Simulation summary

* T′-lanthanum cuprate, copper-site boron, 1/5 substitution: r2SCAN substitution energy E_sub -3.91 eV
* Cu3FeSe4 in P-43m, Ga substituting for Fe, 1 in 4: r2SCAN D(E) averaged from about 0.4 eV below to about 0.4 eV above EF 0.537 states/eV per atom, spin polarization near the Fermi level 38.92 %, total magnetic moment per cell 7.129 μB, highest spin magnetic moment among all atomic sites 3.095 μB
* tetragonal ScCu4P2 in P42/mnm, neutral P on the Cu site (P(Cu)), 28-atom host supercell, chemical potentials taken from the elemental phases: PET-OMat-S (machine-learned potential) formation energy E_f 1.74 eV
* hexagonal ditantalum nitride in P-31m, substitutional Sb on the Ta site (Sb(Ta)), 1/18 substitution: HSE06 D(E) averaged from about 0.4 eV below to about 0.4 eV above EF 0.297 states/eV per atom
* kesterite-type Cu2ZnGeTe4: vdW-DF-C09 calculated width of the largest electronic gap close to EF 0.411 eV, calculated energy gap between occupied and unoccupied states 0.000 eV
* ullmannite-type IrBiSe: mTASK calculated band-gap energy 0.96 eV
* orthorhombic WCr (001) surface in Imma, t_film = 12.8 Å: BLYP D(E) averaged from about 0.2 eV below to about 0.2 eV above EF 0.837 states/eV per atom
* La3Au8Al3 in P-1, neutral Au vacancy (site 1 of 4), 28-atom cell: r²SCAN+SOC D(E) averaged from about 0.4 eV below to about 0.4 eV above EF 0.502 states/eV per atom
* Ag2CuAl in P2/m, neutral C interstitial, 32-atom cell: HSE06 D(E) averaged from about 0.4 eV below to about 0.4 eV above EF 0.224 states/eV per atom
* trigonal V2WMoS8 in P3m1: r²SCAN+D3(BJ) D(E) averaged from about 0.4 eV below to about 0.4 eV above EF 0.155 states/eV per atom, spin polarization near the Fermi level -52.29 %, highest spin magnetic moment among all atomic sites 0.950 μB
* cubic YPd2Sn (110) surface in Fm-3m, t_film = 9.5 Å: mBEEF (remark: doubtful: it includes the strain energy of another functional's geometry) specific surface energy 0.95 J m-2
* spinel cadmium indate in Fd-3m, substitutional Co on the In site (Co(In)), Co doping level: 25%: GW (G0W0 from HSE06) calculated width of the largest electronic gap close to EF 2.770 eV, calculated energy gap between occupied and unoccupied states 2.770 eV
* tetragonal MoRh6Ga in P4/mmm: PBEsol volume per atom 13.7 Å3/atom
* tetragonal Rh3Co4 in I4/mmm, substitutional Ni on the Co site (Ni(Co)) (site 2 of 2), 1/20 substitution: BEEF-vdW D(E) averaged from about 0.4 eV below to about 0.4 eV above EF 1.346 states/eV per atom, spin polarization near the Fermi level -24.01 %, total magnetic moment per cell 38.27 μB, highest spin magnetic moment among all atomic sites 1.759 μB
* monoclinic ZnCd2Hg2Se2Te3 in Cm: r2SCAN volume per atom 31.4 Å3/atom
* tetragonal HgSb2 (110) surface in I41/amd, t_film = 4.1 Å: r²SCAN+SOC (remark: doubtful: it includes the strain energy of another functional's geometry) specific surface energy 0.05 J m-2
* hexagonal lithium manganese borate in P-6, substitutional Pd on the Li site (Pd(Li)), 1/6 substitution: BEEF-vdW (remark: not the ground state) substitution energy E_sub 4.82 eV
* BaCaO2 in Pnma, (010) surface, 3.7 Å film: HSE06 ionisation energy 3.07 eV
* InGa5P6 in P-4m2, neutral Ga-on-P antisite (site 2 of 3), 24-atom cell: HSE06 (remark: doubtful) calculated width of the largest electronic gap close to EF 0.458 eV
* hexagonal Mg5Bi (10-10) surface in P-62m, t_film = 19.2 Å: r2SCAN mean nearest-neighbor separation 3.123 angstrom, separation of the film's two opposite outermost atomic planes 17.50 angstrom, minimum interatomic distance 3.032 angstrom
* PdPb2 in I4/mcm, (100) surface, 6.9 Å film: PBEsol D(E) averaged from about 0.2 eV below to about 0.2 eV above EF 0.340 states/eV per atom
* Ti7Al in Fm-3m, neutral Ti vacancy (next to 2 Al and 10 Ti), 32-atom cell, Ti-rich: optB88-vdW (remark: doubtful: it includes the strain energy of another functional's geometry) formation energy E_f 1.94 eV
* BeHgS2 in R3m, (11-20) surface, 9.3 Å film: HSE06 electron affinity χ 3.82 eV
* monoclinic NbPt2Pd6 in C2/m: r2SCAN E_f -0.34 eV per atom
* monoclinic Sn2PtS6 in C2/m, two-dimensional structure, 1 monolayer: HSE06+D3 mean nearest-neighbor separation 2.450 angstrom, thickness between the outermost atoms 2.957 angstrom, cell parameter a 3.605 angstrom, b 18.62 angstrom
* trigonal YScAu2Ga2 (11-20) surface in P-3m1, t_film = 4.4 Å: r²SCAN+SOC work function 4.16 eV
* tetragonal RbGaHf2O6 in P4/mmm, neutral O vacancy defect (Vac(O)) (4-fold site), 30-atom host supercell, chemical potentials taken from the elemental phases: MACE-MPA-0 (machine-learned potential) formation energy E_f 2.18 eV
* triclinic CaSn2S5 in P-1: HSE06 volume per atom 24.5 Å3/atom
* monoclinic SnCSi8 in Cm: sX-LDA calculated band-gap energy 0.00 eV
* tetragonal MnPd2Ga (100) surface in I4/mmm, t_film = 5.9 Å: r2SCAN mean nearest-neighbor separation 2.606 angstrom, separation of the film's two opposite outermost atomic planes 4.260 angstrom, minimum interatomic distance 2.566 angstrom
* sodium hexachloropalladate(IV), neutral Na on the Pd site (Na(Pd)) in a sheet, 36-atom simulation cell: HSEsol ionisation energy 8.12 eV
* hexagonal nickel carbide (11-20) surface in P6322, t_film = 11.3 Å: GAM work function 4.38 eV